Calculated properties

Task: estimate the PBEsol result for MoN<sub>2</sub>W [P3m1, No. 156] (4/4 superlattice).
Answer: density of states within about 0.4 eV of the Fermi level 0.386 states/eV per atom

Task: estimate the PBE result for CrMoNi<sub>6</sub> [Pmm2, No. 25] (1/1 superlattice).
Answer: density of states within about 0.4 eV of the Fermi level 1.074 states/eV per atom, spin polarisation near the Fermi level 21.60 % and largest spin moment on one atom 1.776 μB

Task: estimate the PBE result for GeSi<sub>3</sub>Ta<sub>2</sub>Ti<sub>2</sub> [Pmmm, No. 47] (1/1 superlattice).
Answer: density of states within about 0.4 eV of the Fermi level 0.504 states/eV per atom

Q: What does r2SCAN give for GeRu<sub>2</sub>Zn [P4/mmm, No. 123]?
A: The density of states within about 0.4 eV of the Fermi level is 0.864 states/eV per atom.

Task: estimate the PBE result for MoNbW [Fmm2, No. 42].
Answer: density of states within about 0.4 eV of the Fermi level 0.509 states/eV per atom

Task: estimate the vdW-DF result for molybdenum mononitride [P6<sub>3</sub>/mmc, No. 194].
Answer: density of states within about 0.4 eV of the Fermi level 0.394 states/eV per atom

Task: estimate the rev-vdW-DF2 result for HfNbSe<sub>8</sub>TaZr [P2/m, No. 10] (1/1 superlattice).
Answer: density of states within about 0.4 eV of the Fermi level 0.434 states/eV per atom

Task: estimate the r2SCAN result for MoNi<sub>3</sub> [Pmmn, No. 59].
Answer: density of states within about 0.4 eV of the Fermi level 0.748 states/eV per atom

Task: estimate the PW91 result for Fe<sub>2</sub>Ru [Fmmm, No. 69].
Answer: density of states within about 0.4 eV of the Fermi level 1.113 states/eV per atom, spin polarisation near the Fermi level 8.33 % and largest spin moment on one atom 2.564 μB

Q: What does PBE give for Co<sub>3</sub>Ta [I4/mmm, No. 139]?
A: The density of states within about 0.4 eV of the Fermi level is 1.122 states/eV per atom, the spin polarisation near the Fermi level is -31.86 % and the largest spin moment on one atom is 0.942 μB.

Task: estimate the PBEsol result for GeTeTh [I4/mmm, No. 139].
Answer: density of states within about 0.4 eV of the Fermi level 0.279 states/eV per atom, shear modulus (Hill average) 48.04 GPa, Young's modulus (Hill average) 121.2 GPa, elastic constant C11 136.8 GPa, elastic constant C12 55.09 GPa and elastic constant C13 63.55 GPa

Task: estimate the r2SCAN+rVV10 result for HfN<sub>4</sub>Ti<sub>2</sub>Zr [P2/m, No. 10] (2/2 superlattice).
Answer: density of states within about 0.4 eV of the Fermi level 0.377 states/eV per atom

Task: estimate the PBEsol result for Ni<sub>3</sub>SSe [R32, No. 155] (2/2 superlattice).
Answer: density of states within about 0.4 eV of the Fermi level 0.478 states/eV per atom

Q: What does PBEsol give for Co<sub>8</sub>PdRu [P2/m, No. 10] (1/1 superlattice)?
A: The density of states within about 0.4 eV of the Fermi level is 1.244 states/eV per atom, the spin polarisation near the Fermi level is -38.45 % and the largest spin moment on one atom is 1.775 μB.

Task: estimate the LAK result for Pb<sub>4</sub>Zn [Ccce, No. 68] (remark: doubtful).
Answer: density of states within about 0.4 eV of the Fermi level 0.411 states/eV per atom

Q: What does PBE give for Al<sub>2</sub>As<sub>2</sub>GaN<sub>2</sub>Sb [P3m1, No. 156] (2/2 superlattice)?
A: The density of states within about 0.4 eV of the Fermi level is 0.128 states/eV per atom.

Q: What does PBEsol give for Ag<sub>3</sub>Au<sub>3</sub>InSn [P-6m2, No. 187] (1/1 superlattice) (remark: doubtful: the average over energy may be far from the value at the Fermi level itself, and can even change the other way)?
A: The density of states within about 0.4 eV of the Fermi level is 0.298 states/eV per atom.

Q: What does vdW-DF give for CrMoN<sub>2</sub> [P3m1, No. 156] (4/4 superlattice)?
A: The density of states within about 0.4 eV of the Fermi level is 0.533 states/eV per atom.

Task: estimate the RPBE result for AlB<sub>2</sub>InSb<sub>4</sub> [P-4m2, No. 115] (1/1 superlattice).
Answer: density of states within about 0.4 eV of the Fermi level 0.116 states/eV per atom

Task: estimate the r2SCAN result for Au<sub>3</sub>Mg [P6<sub>3</sub>/mmc, No. 194] (remark: doubtful).
Answer: density of states within about 0.4 eV of the Fermi level 0.287 states/eV per atom

Q: What does WC give for Al<sub>4</sub>CuNiRhRu [Pmm2, No. 25] (1/1 superlattice)?
A: The density of states within about 0.4 eV of the Fermi level is 0.429 states/eV per atom.

Task: estimate the r2SCAN result for hcp iridium [P6<sub>3</sub>/mmc, No. 194].
Answer: density of states within about 0.4 eV of the Fermi level 1.155 states/eV per atom

Task: estimate the r2SCAN result for AlCuNi [P3m1, No. 156].
Answer: density of states within about 0.4 eV of the Fermi level 0.556 states/eV per atom

Task: estimate the r2SCAN result for HfS<sub>2</sub>SeTeZr [Pm, No. 6] (1/1 superlattice).
Answer: density of states within about 0.4 eV of the Fermi level 0.097 states/eV per atom

Task: estimate the LDA result for FeCoNi2B4 [Pmm2] (2 + 2 superlattice).
Answer: density of states within about 0.4 eV of the Fermi level 0.500 states/eV per atom, spin polarisation near the Fermi level -5.55 % and largest spin moment on one atom 0.625 μB

Q: What does LDA give for CPb<sub>2</sub>Sn [P6<sub>3</sub>mc, No. 186]?
A: The density of states within about 0.4 eV of the Fermi level is 0.516 states/eV per atom.

Task: estimate the PBE result for hcp palladium (remark: doubtful).
Answer: density of states within about 0.4 eV of the Fermi level 1.776 states/eV per atom

Task: estimate the PBE result for BaMo<sub>2</sub>O<sub>6</sub>Sr [P4/mmm, No. 123].
Answer: density of states within about 0.4 eV of the Fermi level 0.382 states/eV per atom

Q: What does MS2 give for GeSi<sub>3</sub>Ti<sub>4</sub> [Pmmm, No. 47]?
A: The density of states within about 0.4 eV of the Fermi level is 0.557 states/eV per atom.

Task: estimate the GFN1-xTB (tight binding) result for NbMoSe2S2 [Cm] (1 + 1 superlattice).
Answer: density of states within about 0.4 eV of the Fermi level 0.577 states/eV per atom, shear modulus (Hill average) 36.35 GPa, Young's modulus (Hill average) 91.77 GPa, highest zone-centre vibration of the computed cell 352.6 cm⁻¹ and Poisson's ratio (Hill average) 0.262

Q: What does LDA give for Sn2ZrRuO6 [R3m]?
A: The density of states within about 0.4 eV of the Fermi level is 0.394 states/eV per atom, the spin polarisation near the Fermi level is -46.97 % and the largest spin moment on one atom is 1.268 μB.

Q: What does LDA (VWN) give for Hf<sub>2</sub>S<sub>2</sub>SeTe [P3m1, No. 156]?
A: The density of states within about 0.4 eV of the Fermi level is 0.176 states/eV per atom.